Calculated properties

## CaSiN2(110) surface (I-42d, no. 122), 3.7 Å film
MS1 results
remark: doubtful: it includes the strain energy of another functional's geometry
E_surf: 1.49 J/m2

## NbWMo2 (Immm), (100) surface, 6.3 Å film
HISS results
remark: doubtful: it includes the strain energy of another functional's geometry
E_surf: 3.94 J/m2

## Cu5Co2(100) surface (C2/m, no. 12), 8.2 Å film
HSE12s results
remark: doubtful: it includes the strain energy of another functional's geometry
E_surf: 1.23 J/m2

## SnNaF2Br(010) surface (P21/m, no. 11), 4.0 Å film
PBEsol results
E_surf: 0.15 J/m2

## ordered Sc0.6Ga0.2Al0.2N(010) surface (Imm2, no. 44), 6.6 Å film
HSE06 results
E_surf: 1.13 J/m2

## ordered Cd0.2Zn0.8Se0.4Te0.6(11-20) surface (R3m, no. 160), 6.3 Å film
PBEsol results
E_surf: 0.30 J/m2

## PdY2As2(10-10) surface (P63mc, no. 186), 14.7 Å film
HSE06 results
remark: doubtful: it includes the strain energy of another functional's geometry
E_surf: 1.59 J/m2

## AlGa2P3(100) surface (C2, no. 5), 11.6 Å film
r²SCAN results
E_surf: 1.01 J/m2

## MgSnSb2 (I-42d), (110) surface, 6.9 Å film
MACE-MPA-0 (machine-learned potential) results
E_surf: 0.40 J/m2

## PtLaGe3(100) surface (I4mm, no. 107), 9.0 Å film
HSE06 results
remark: doubtful: it includes the strain energy of another functional's geometry
E_surf: 0.82 J/m2

## AuY2(010) surface (Pnma, no. 62), 14.7 Å film
r²SCAN results
E_surf: 1.18 J/m2

## Cu2NiSi(100) surface (I-4m2, no. 119), 9.0 Å film
r2SCAN+rVV10 results
E_surf: 2.01 J/m2